First-principles data

Calculations on Lu2YSc3O9 (space group P3m1) with MACE-MPA-0 (machine-learned potential) yield a formation enthalpy of -3.63 eV/atom.